Within r2SCAN+rVV10, Ge4Se3S in P-1 is found to have a total magnetic moment per atom of 0.00 μB per atom.
Within r2SCAN+rVV10, PtN2 in Pa-3 is found to have a ρ of 13.33 g/cm^3, a signed distance to the hull of all other phases (positive above) of 299 meV atom⁻¹ and a cohesive energy of the solid of 4.97 eV per atom.
Within r2SCAN, Pt3CuZn4 in I4/mmm is found to have an atomic volume of 13.8 Å^3/atom.
Cs3(O2)2 in Fdd2 was studied in HSE06, where its theoretical energy gap equals 0.00 eV.
Experiment gives RbCl (Fm-3m) a shear modulus of 7.73 GPa (rock salt, 300 K, Hill average from single-crystal stiffnesses, ultrasonic pulse) and a Young's modulus of 19 GPa (polycrystal, 298 K). Within r2SCAN+rVV10, B1 rubidium chloride is found to have an elastic shear modulus of 9 GPa and a modulus of elasticity in tension of 23 GPa.
CaAs2O6 in P-31m was studied in HSE06, where its total magnetic moment per atom equals 0.00 μB per atom.
RuHf7O16 in R-3m was studied in r2SCAN0, where its formation enthalpy equals -3.41 eV per atom.
Within r2SCAN, Sn7Mg16Ge8SiP32 (1 1 0) in I-4 is found to have a surface energy σ of 0.81 J m⁻².
Ce5Hf2O12 in C2/m was studied in HSE06, where its theoretical energy gap equals 0.25 eV.
A neutral carbon-site vacancy in V3GeC in Cmcm (under carbon-rich conditions) was studied in r2SCAN, where its formation energy equals 1.85 eV.
Al2Sc4O9 in P21/c was studied in the study of doping limits (r2SCAN, against HSE06's band edges), where its EC − EF at the n-type doping limit equals 1.24 eV and its lowest Fermi level attainable by p-type doping, referenced to the VBM equals 2.33 eV.
Within r2SCAN, In2Cu2TeS3 (1 1 -1) in C2 is found to have a surface energy σ of 0.43 J m⁻².
Within the study of doping limits (r2SCAN+rVV10, against HSE06's band edges), TiMgN2 in R-3m is found to have an EC − EF at the n-type doping limit of -0.27 eV, a lowest Fermi level attainable by p-type doping, referenced to the VBM of 0.74 eV and a max(n-type doping limit below CBM, p-type doping limit above VBM) of 0.74 eV.
GaPdMg4 in I422 was studied in r2SCAN, where its elastic shear modulus equals 22 GPa and its modulus of elasticity in tension equals 60 GPa.
FeB-type hafnium monoboride in Pnma was studied in LDA, where its elastic shear modulus equals 173 GPa and its modulus of elasticity in tension equals 408 GPa.
Sc6N5 in C2/m was studied in r2SCAN, where its elastic shear modulus equals 137 GPa and its modulus of elasticity in tension equals 325 GPa.